compound & space group & system & functional & remark & result \\
\hline
Cu & Fm-3m & Cl migration by the interstitial mechanism, at the highest saddle for diffusion in three dimensions, Cl next to 4 Cu & r2SCAN & - & vibrational energy ħω of Cl in the fixed host (lower of two modes across the path) 45 meV; vibrational energy ħω of Cl in the fixed host (higher of two modes across the path) 45 meV \\
ZnMe2 adsorbed on amorphous Al2O3 with 7.2 OH per nm² & - & coverage 0.90 per nm², intact & r2SCAN+rVV10 & one small patch, and a learned potential made the glass; the surface is metastable, as it has a lower form & net Bader charge on the adsorbate -0.03 e; vacuum level shift on adsorption 0.19 eV \\
Hf$_{0.5}$Zr$_{0.5}$O$_{2}$, polar orthorhombic phase (Pca21) & - & (001) film at -2% biaxial strain, one quasi-random Hf16Zr16O64 cell, uniform polarization reversal through the tetragonal structure & r2SCAN+rVV10 & this method missed its lab check; real films switch at far lower fields & intrinsic coercive field from the path's steepest slope (forward) 16.0 MV/cm; intrinsic coercive field from the path's steepest slope (backward) 16.0 MV/cm \\
C–Ir pair (neutral atoms, isolated) & - & lowest electronic state found, head-on collision, by centre-of-mass energy & scalar-relativistic MP2 & not checked against measurements; lacks spin-orbit coupling, which matters here & distance of closest approach (at 1 eV) 1.245 Å; distance of closest approach (at 3 eV) 1.218 Å; distance of closest approach (at 10 eV) 1.144 Å; distance of closest approach (at 30 eV) 1.019 Å; distance of closest approach (at 100 eV) 0.833 Å \\